First-principles data

Q: What does transition-state theory on rev-vdW-DF2//r2SCAN+rVV10 give for the reaction [C5HF6O2]* + HfCl4 → Cl* + [C5HF6O2]HfCl3* at a full inhibitor layer of hexafluoroacetylacetone (enol) (bound by Hhfac + OH* → C5HO2F6* + H2O; 2.5 per nm²), less one molecule per cell, on amorphous HfO2 with 6.7 OH per nm² (1.19 nm² cell, gas at 10 Pa) (remark: not checked against measurements; a lower path may exist; from a constrained structure, not a true saddle; one patch of a glass that a learned potential made; the reference layer relaxed to a lower form; the top may be a constrained point on the way into the layer; the top of the way in, as none of the reaction's own was located; with estimated vibrations)?
A: The log10 of the rate constant of the reaction from the adsorbed state in s⁻¹ (250 °C) is 5.4.